Computed values

Task: estimate the a dielectric-dependent hybrid+SOC result for the interface of LaxY1−xScO3 (x = 0.5) with LaScO3, (001) orientation, at the in-plane lattice constant of SrSnO3.
Answer: VBO (first layer − the second layer) 0.026 eV, calculated band gap E_g of the first layer 6.200 eV and calculated band gap E_g of the second layer 6.173 eV